Computed values

compound; symmetry; case; method; remark; volume [Å³/atom]
CaFeC; P4/nmm; -; PBEsol; -; 15.7
Mn2BaNP; Cmcm, no. 63; P = 7.5 GPa; MACE-MPA-0 (machine-learned potential); not the ground state; 14.4
MoTiNbS6; P3m1, no. 156; -; rVV10; -; 19.3
BiUTe; P4/nmm, no. 129; +1% biaxial strain parallel to (001); PET-OMat-S (machine-learned potential); -; 30.4
Pd10Mn; C2/m, no. 12; -; PET-OMat-S (machine-learned potential); -; 15.2
SnAu6Pd; I4/mmm, no. 139; -; r2SCAN+D3(BJ)-ATM; -; 17.5
anti-Ruddlesden–Popper Ca4As2O; I4/mmm; -; PBEsol; -; 22.2
NaAlSnPbO6; R3; -; MACE-MPA-0 (machine-learned potential); -; 12.3